Calculated properties

pristine AlN(10-10), ordered monolayer of the phosphonic acid C11H25O3P (R-PO(OH)2 → RPO3H* + H*, R = undecyl, H* on a surface anion), packing density 4.32 molecules/nm², 2 per supercell; rev-vdW-DF2 (remark: this kind of calculation missed its lab check; such tilts were far too large; protons moved, so the layer isn't quite the equation's product; the molecules pull a cation off the surface, and may etch it); average tail tilt angle from the surface normal: 39 °
a single Cu adatom at a B step (with a triangular microfacet), with Bi in every second site of its edge, of Cu(111); r²SCAN+rVV10 (remark: this method missed its lab check on barriers; the adatom is metastable, as it's lower once it enters or rearranges the surface; it may sink or react before it hops; the added element's arrangement is assumed); hopping barrier for interlayer transport down the step, measured from the upper-edge site: 0.988 eV; ΔEES for the hopping mechanism, ETS(descent) − ETS(terrace): 0.916 eV
the reaction MoBr* + H* → Mo* + HBr* on Si-terminated hexagonal MoSi2(10-11); r²SCAN+rVV10//rev-vdW-DF2 (remark: the same calculation in rev-vdW-DF2 missed its lab check; the saddle is mainly another motion than the bond's breaking; the top lies below the separated reactants or products); Ea relative to separately adsorbed reactants: 2.64 eV
low-cristobalite SiO2(101) (single-silanol coverage: 4.9 nm⁻²), band of the Si-O stretch of OH bonded to Si (mixed with the bend of OH bonded to Si; motion of the slab's own bonds; the 3rd highest in wavenumber of 3 such; one mode per cell) at the reacting site after the step O-HfBr3* + H → O-HfBr2* + HBr (earlier: HfBr4 binds at O-H and loses Br as HBr), lateral cell size 1.6 nm²; PBEsol (remark: not checked against measurements; the product may have lower forms; less sure, as it couples to atoms that were held); per-cell infrared absorption intensity for light polarized normal to the surface: 22 km/mol
adsorbed CH3CH2OH on Rh(111) bearing 1.3 preadsorbed 1,1,1,5,5,5-hexafluoroacetylacetonate (hfac) groups per nm², 1.57 nm² cell, hfac: hexafluoroacetylacetonate; optB88-vdW//rev-vdW-DF2 (remark: the same calculation in rev-vdW-DF2 missed its lab check on clean surfaces); adsorption energy, with more negative values meaning stronger binding: -1.33 eV
(111) face of bare nickel, ordered monolayer of the phosphonic acid C8H19O3P (R-PO(OH)2 → RPO3H* + ½ H2, R = octyl), packing density 3.85 molecules/nm², 1 per supercell; optB88-vdW on rev-vdW-DF2 geometries (remark: this kind of calculation missed its lab check; such changes were mostly too negative; noisy by about 0.05 eV); coating-induced work function change: -1.13 eV
single Ni atom adsorbed at an A-type, square-microfaceted step of Pt(111); RPBE; E(step foot) − E(terrace): -0.724 eV
amorphous In-Ga oxide (In:Ga = 1:5), O atom (bonded to 2 In and 1 Ga; 2.69 Å from the defect) at an O vacancy (charge +2; the missing O was bonded to 1 In and 2 Ga; nearest metals Ga at 2.1 Å, In at 2.3 Å, Ga at 3.1 Å, Ga at 3.5 Å and In at 3.6 Å); r2SCAN (remark: not checked against measurements; a learned potential made the glass; without the cell's charged background, about 0.2 eV higher per unit of positive charge; with the core hole its sign may differ); O 1s BE shift (initial state only) vs. mean O BE of the defect-free film: -0.40 eV; change in the atom's initial-state O 1s binding energy on introducing the defect: 0.49 eV